## SnTa3(PO4)6 (space group R3, No. 146)
PBEsol+U results
maximum thickness-shear electromechanical coupling coefficient k²: 7.8 %
largest effective transverse piezoelectric coefficient of a clamped film: 0.57 C/m2
highest figure of merit for piezoelectric energy harvesting: 3.6 GPa

## Tl3SbS3 (space group R3m, No. 160)
r2SCAN+rVV10 and r2SCAN results
maximum thickness-shear electromechanical coupling coefficient k²: 1.6 %
largest effective transverse piezoelectric coefficient of a clamped film: 0.12 C/m2
highest figure of merit for piezoelectric energy harvesting: 0.07 GPa

## CuAl5Se8 (space group C2, No. 5)
DFT (r2SCAN) results
maximum thickness-shear electromechanical coupling coefficient k²: 0.2 %
largest effective transverse piezoelectric coefficient of a clamped film: 0.10 C/m2
highest figure of merit for piezoelectric energy harvesting: 0.12 GPa

## Y2MnO4(AsO4) (space group I-4m2)
r2SCAN+U and HSE06 results
maximum thickness-shear electromechanical coupling coefficient k²: 0.5 %
largest effective transverse piezoelectric coefficient of a clamped film: 0.50 C/m2
highest figure of merit for piezoelectric energy harvesting: 2.0 GPa

## Zn4TeSe3 (space group P-43m, No. 215)
r2SCAN+rVV10 and r2SCAN results
maximum thickness-shear electromechanical coupling coefficient k²: 0.0 %
largest effective transverse piezoelectric coefficient of a clamped film: 0.01 C/m2
highest figure of merit for piezoelectric energy harvesting: 0 GPa

## CaMg2MoN4 (space group Pmn21)
DFT (r2SCAN) results
maximum thickness-shear electromechanical coupling coefficient k²: 13.5 %
largest effective transverse piezoelectric coefficient of a clamped film: 1.38 C/m2
highest figure of merit for piezoelectric energy harvesting: 17.0 GPa

## Ag2CdSiS4 (space group I-42m, No. 121)
DFT (r2SCAN) results
maximum thickness-shear electromechanical coupling coefficient k²: 6.4 %
largest effective transverse piezoelectric coefficient of a clamped film: 0.40 C/m2
highest figure of merit for piezoelectric energy harvesting: 2.0 GPa

## Sr4Al6O12Te (space group I-43m, No. 217)
DFT (r2SCAN) results
maximum thickness-shear electromechanical coupling coefficient k²: 1.5 %
largest effective transverse piezoelectric coefficient of a clamped film: 0.24 C/m2
highest figure of merit for piezoelectric energy harvesting: 0.8 GPa

## Ag3Sn2Si3P6 (space group I-43m, No. 217)
DFT (r2SCAN) results
maximum thickness-shear electromechanical coupling coefficient k²: 0.0 %
largest effective transverse piezoelectric coefficient of a clamped film: 0.06 C/m2
highest figure of merit for piezoelectric energy harvesting: 0 GPa

## CuSc5Te8 (space group F-43m, No. 216)
r2SCAN+rVV10 and r2SCAN results
maximum thickness-shear electromechanical coupling coefficient k²: 0.0 %
largest effective transverse piezoelectric coefficient of a clamped film: 0.01 C/m2
highest figure of merit for piezoelectric energy harvesting: 0 GPa

## Cd5TeS4 (space group I-4m2, No. 119)
r2SCAN+rVV10 and r2SCAN results
maximum thickness-shear electromechanical coupling coefficient k²: 3.4 %
largest effective transverse piezoelectric coefficient of a clamped film: 0.30 C/m2
highest figure of merit for piezoelectric energy harvesting: 1.1 GPa

## CaLa2S4 (space group I-42d, No. 122)
DFT (r2SCAN) results
maximum thickness-shear electromechanical coupling coefficient k²: 2.6 %
largest effective transverse piezoelectric coefficient of a clamped film: 0.53 C/m2
highest figure of merit for piezoelectric energy harvesting: 1.4 GPa